First-principles data

Ti3PN in Cmcm, (110) surface, 9.1 Å film by HSE06 hybrid DFT -> electron work function 3.73 eV
TaCoTe5 in Cmcm, sheet, 1 layer by r2SCAN meta-GGA -> electron work function 5.02 eV
WOF$_3$ in #63, two-dimensional crystal, 2 layers by r2SCAN+SOC -> electron work function 5.64 eV
WFe2Al in P4/mmm, (110) surface, 8.1 Å film by DFT (PBEsol) -> electron work function 4.85 eV
RuPt$_4$Pd in #123, (110)-oriented surface, 5.8 Å film by r2SCAN+D3(BJ) -> electron work function 5.42 eV
Ta$_4$Pd in #69, (010)-oriented surface, 6.7 Å film by r2SCAN meta-GGA -> electron work function 4.73 eV
NbRu$_5$Al$_4$ in #123, (101)-oriented surface, 8.9 Å film by DFT (PBEsol) -> electron work function 4.11 eV
Nb3B4 in Immm, (010) surface, 4.9 Å film by HSE06 hybrid DFT -> electron work function 4.44 eV [observed: Nb3B4 (Immm): work function = 3.88 eV (extrapolated to 0 K from linear high-temperature dependence)]
K$_2$NaZnF$_6$, (110)-cut slab, about 9 Å thick, with Br for the outermost F by BEEF-vdW (remark: doubtful) -> electron work function 6.58 eV
Ti$_3$Ir$_2$NiIn$_2$Al in #38, (010)-oriented surface, 19.0 Å film by BLYP -> electron work function 4.00 eV
Y$_3$Co in #62, (001)-oriented surface, 9.3 Å film by r2SCAN+rVV10 -> electron work function 3.44 eV
Y$_3$Pt$_2$Ni in #123, (110)-oriented surface, 12.1 Å film by SG4 -> electron work function 3.17 eV
ZrW4Mo5 in P4/mmm, (101) surface, 12.4 Å film by rev-vdW-DF2 -> electron work function 3.94 eV
ZrTaW2C4 in P21/m, (010) surface, 4.7 Å film by r2SCAN+D3(BJ)+SOC -> electron work function 4.13 eV
LaAlSi2 in P-3m1, (11-20) surface, 6.2 Å film by BEEF-vdW -> electron work function 4.02 eV
LaVN$_2$ in #152, (10$\bar{1}$0)-oriented surface, 6.4 Å film by DFT-LDA -> electron work function 3.73 eV
CaPtGeSi$_2$ in #107, (100)-oriented surface, 12.8 Å film by MGGAC -> electron work function 4.20 eV
LaYBC$_2$ in #107, (100)-oriented surface, 5.6 Å film by DFT (PBEsol) (remark: doubtful: the cell's symmetry or starting geometry may have kept it from a lower structure) -> electron work function 3.64 eV
MnSnSe4 in C2/m, sheet, 2 layers by DFT-LDA -> electron work function 5.77 eV
GdPd$_2$Si in #62, (100)-oriented surface, 7.3 Å film by HISS -> electron work function 4.51 eV
VMo in #221, (110)-oriented surface, 12.9 Å film by WC -> electron work function 4.70 eV
YScPd in #189, (10$\bar{1}$0)-oriented surface, 18.3 Å film by DFT (PBEsol) -> electron work function 2.89 eV
Fe$_5$Co$_4$ in #139, (110)-oriented surface, 5.9 Å film by r2SCAN meta-GGA -> electron work function 4.90 eV
Ir$_2$CoPt in #99, (110)-oriented surface, 7.6 Å film by vdW-DF-C09 -> electron work function 5.16 eV
Pt$_2$Sn in #139, (100)-oriented surface, 9.8 Å film by r2SCAN meta-GGA -> electron work function 4.85 eV
Mg$_2$In$_7$ in #162, (0001)-oriented surface, 7.3 Å film by r2SCAN meta-GGA (remark: doubtful: the k-mesh, or the interpolation on it, may be too coarse) -> electron work function 4.28 eV
B27-TiB, (110)-oriented surface, 5.4 Å film by DFT (PBEsol) -> electron work function 3.88 eV
Pd$_6$InBi$_2$, (10$\bar{1}$0)-cut slab, about 13 Å thick (on the ordered crystal's own axes), with Ni for the outermost Pd by DFT (PBEsol) -> electron work function 4.40 eV
TaMn2S6, As substituting for S (next to 2 Mn and 1 Ta) in a sheet, 1 in 18 by HSE06 hybrid DFT (remark: doubtful: this k-mesh is coarse for a metal) -> electron work function 5.14 eV
BaPt$_3$As in #63, (100)-oriented surface, 12.7 Å film by r2SCAN+SOC -> electron work function 3.64 eV
RbMoTeO$_6$ in #149, (11$\bar{2}$0)-oriented surface, 5.3 Å film by DFT-LDA (remark: doubtful: the cell's symmetry or starting geometry may have kept it from a lower structure) -> electron work function 5.34 eV
Ta$_2$W, (110)-cut slab, about 9 Å thick ({611} on the underlying cubic axes), with Mo for the outermost W by DFT-LDA -> electron work function 4.13 eV